Computed values

At the harmonic transition-state theory on r²SCAN+rVV10//rev-vdW-DF2 level, the reaction SiH3CH3* → CH3* + SiH3* on Si-terminated NbSi2(10-12) precovered with 7.8 CH3O per nm² (1.53 nm² cell) (remark: the same calculation in rev-vdW-DF2 missed its lab check on clean surfaces' barriers; the surface itself rearranges; the layer rearranges into a higher form than its reference, and a lower one may exist; only an estimate, as no saddle converged) shows a log10 of the reverse rate coefficient in s⁻¹ per surface site at 300 °C, for unit coverages of the reacting species of -1.4 and a log10 of the reactive sticking coefficient at 300 °C, neglecting site blocking by the layer of -23.9.
At the r²SCAN+rVV10 level, initially bare α-MoO3(010), after adsorbing 5.4 HCl per nm² (1.29 nm² cell) (remark: a rebuilt layer, which a real surface needn't reach; the slab may be too thin) shows an average Bader charge before modification on lifted surface Mo bonded to 1 added Cl of 2.80 e, a mean Bader charge after the modification, lifted surface Mo bonded to 1 Cl of the added atoms of 2.65 e, a mean interatomic distance r(Mo–O) in the unmodified structure for back bonds that remain intact when surface Mo binds 1 added Cl and is lifted of 1.959 Å and an average length of the intact Mo–O back bonds after surface modification (lifted surface Mo bonded to 1 added Cl) of 1.844 Å.
According to PBEsol on r²SCAN+rVV10 geometries, an orthorhombic (Pca2_1) ZrO2(111) ferroelectric capacitor with Ru(0001) electrodes at zero bias (6 cation planes thick, hcp Ru strained to fit the film, abrupt single-domain model, polarization counted from cubic fluorite, polarized from bottom to top, with one O vacancy just under cation plane 6 from the bottom (by its place in the cubic fluorite), on a site that is fourfold in the bulk, one per 46 Å², neutral cell) (remark: not checked against measurements; includes a slide or shear of the stack; includes the electrode's rearranging) has a vacancy creation energy referred to O2 at 0 K, with no correction of 5.12 eV.
At the HSE06 on r²SCAN geometries level, a Zn atom (bonded to 4 O; 3.39 Å from the defect) at an O vacancy with one H 3.7 Å away (charge -1; as H on metal; the missing O was bonded to 1 In, 1 Ga and 2 Zn; the metals nearest to the vacant site are Zn at 1.6 Å, In at 2.0 Å, In at 2.2 Å, Zn at 2.3 Å and Ga at 3.0 Å) in a-InGaZnO (In:Ga:Zn = 4:2:3) (remark: such values missed their lab check; a learned potential made the glass; it may ionize in a larger cell; metals trap two of the electrons, and in HSE06 such forms are almost never as stable as charge +1; the sign means little, as η is near 1) shows a zinc-67 quadrupolar coupling C_Q of -15.3 MHz.
At the PBEsol level, a Cl monomer on Pd(111) (remark: the same calculation in r2SCAN+rVV10 missed its lab check on barriers) shows an Ea for hopping along the fast-diffusion direction of 0.215 eV.
At the PBE0-D3(BJ)//ωB97X-D3(BJ) level, the gas-phase oxidative addition Ru(cod)(CO)2 + CH3CH2I → Ru(C2H5)(cod)I(CO)2 (cod: 1,5-cyclooctadiene) (remark: the same calculation in ωB97M-V missed its lab check on transition metals' reaction enthalpies) shows a H(products) − H(reactants) at 298 K of -133.0 kJ mol⁻¹.
At the LAK on r²SCAN geometries level, an O atom (of a hydroxyl; neighbours Ga at 1.87 Å (which has 4 O), Ga at 1.88 Å (4 O); H at 1.089 Å; 1.09 Å from the defect) at interstitial H (charge -1; as a hydroxyl; nearest metals Ga at 2.4 Å, Ga at 2.4 Å, Ga at 2.5 Å, Ga at 2.7 Å and In at 2.9 Å) in a-InGaO (In:Ga = 1:2) (remark: such values missed their lab check; a learned potential made the glass; metals trap two of the electrons, and in HSE06 such forms are almost never as stable as charge +1; includes a lasting rearrangement of the glass) shows a ¹⁷O NMR quadrupolar coupling parameter C_Q of 5.27 MHz and an electric-field-gradient (EFG) asymmetry η of 0.09.
According to HSE06-D3(BJ)//r²SCAN+rVV10, the ligand transfer F* + BCl3 → Cl* + BFCl2, which hands Cl to a top Al atom (originally bonded to 6 F) on alpha-AlF3 (01-12), 6-fold coordinated site (surface unit cell of 1.92 nm²) (remark: not checked against measurements) has an adsorption energy E_ads prior to reaction, with negative values for exothermic adsorption of -0.98 eV, a reaction energy ΔE = E(separated products) − E(separated reactants) of -0.29 eV, a reaction energy to the adsorbed products, referenced to the separated reactants, excluding desorption of -0.78 eV and an energy change on desorption of the gaseous product of 0.49 eV.